Simulation summary

Q: What does WC give for a rhombohedral AuIn2SbSn2(11-20) slab (space group R-3m) (8.1 Å film)?
A: The electronic DOS in a window of about ±0.2 eV centered on the Fermi energy is 0.574 states/eV per atom.